When monoclinic Ca₂AlTiO₅ (Cc, no. 9) is calculated with r2SCAN+U, the magnetisation is 0.10 T.
When orthorhombic Sc₂ZrPt₃ (Cmmm, no. 65) is calculated with r2SCAN, the daylight through a 10 nm film is 54 %, the width of hyperbolic range is 0.00 eV and the mean interband ε2 from 800 to 2500 nm is 18.
When monoclinic YSbO₄ (P2₁/c, no. 14) is calculated with HSE06, the computed least direct gap is 4.46 eV, the computed band gap with spin-orbit coupling is 4.36 eV and the computed least direct gap with spin-orbit coupling is 4.46 eV.
We ran r2SCAN on tetragonal Ni₂Zn₅ (P4/mbm, no. 127) and found that its wavelength (dip in reflectance) is 660 nm and its reflectance (dip in reflectance) is 41 %.